DFT results

We ran hybrid DFT (HSE06) on tetragonal Rb8Hg2In5VTe16 in P-42m and found that its calculated energy gap is 1.2 eV. When cubic Cs2AgLuCl6 in Fm-3m is calculated with r²SCAN+rVV10, the calculated density is 4.33 g/cm3, the E_compound − E_competing phases is -18 meV/atom and the cohesive energy E_c is 3.93 eV per atom. We ran DFT (r2SCAN) on a (100) slab of cubic Cs8Ta5V3N16 in P-43m and found that its surface formation energy is 1.5 J/m². When H_i in monoclinic LiAs3O8 in P2_1/c is calculated with a hydrogen-like model (on r²SCAN+rVV10's band mass) (remark: a hydrogen-like estimate), the DD-RSH-CAM energy separation between the deepest defect level and the nearer of the VBM and CBM is 0.02 eV and the depth of the hydrogen interstitial donor level below the conduction band edge, from DD-RSH-CAM is 0.02 eV.